hydroxylated (-111) surface of monoclinic ZrO2, with 4.5 bridging OH groups per nm², reaction Ru(C6H6)(chd) → Ru(C6H6)* + chd (Ru(C6H6)(chd) = (benzene)(1,3-cyclohexadiene)ruthenium), in-plane cell area 1.33 nm²
functional: ωB97M-V//r²SCAN+rVV10
remark: r2SCAN+rVV10 missed its lab check on barriers; a lower path may exist
activation energy E_a referenced to the adsorbed state: 2.18 eV
saddle-point energy relative to the isolated reactants: 1.06 eV